Simulation summary

Crystal	Symmetry	System	Method	Directionally averaged κ$_{L}$ at 600 K from the r2SCAN phonon BTE with one element's mass altered [W/m-K]	Lattice thermal conductivity along the most conductive direction at 600 K (BTE, r2SCAN, atomic mass of one element changed) [W/m-K]	Lattice thermal conductivity along the least conductive direction at 600 K (BTE, r2SCAN, one element's atomic mass modified) [W/m-K]	r2SCAN-BTE phonon thermal conductivity anisotropy factor (highest/lowest direction) at 600 K after changing the atomic mass of one element	Mean phonon thermal conductivity of the isotopically pure crystal at 600 K from the Boltzmann transport equation in r2SCAN, with the mass of one element altered [W/m-K]	Average phonon linewidth-to-frequency ratio at 600 K from the r2SCAN Boltzmann transport equation with the mass of one element modified [%]
cubic Al1 Ba2 Nb1 O6	No. 225	temperature: 600, mass of: Ba, mass: 87.6	Boltzmann equation in r²SCAN, with Ba's mass set to 87.6	4.35	4.35	4.35	1.00	4.36	4.80